[BEEF-vdW, on RPBE's structures] (111)-oriented YOs2B2 surface (Fddd): BEEF-vdW nitrogen adsorption energy E_ads = -1.07 eV
[BEEF-vdW, on RPBE's structures] (110)-oriented Fe2CoRu surface (Fm-3m), slab: large: BEEF-vdW nitrogen adsorption energy E_ads = -0.97 eV, BEEF-vdW oxygen adsorption energy E_ads = -0.70 eV, BEEF-vdW adsorption energy difference (N minus O) = -0.27 eV
[BEEF-vdW, on RPBE's structures] (112)-oriented Sc2CoNi2Si surface (Cmcm): BEEF-vdW nitrogen adsorption energy E_ads = -1.23 eV
[BEEF-vdW, on RPBE's structures] (101)-oriented NdNiAl surface (Pnma): BEEF-vdW nitrogen adsorption energy E_ads = -1.30 eV
[BEEF-vdW, on RPBE's structures] (110)-oriented YTc4Ge2 surface (P4_2/mnm): BEEF-vdW nitrogen adsorption energy E_ads = -0.61 eV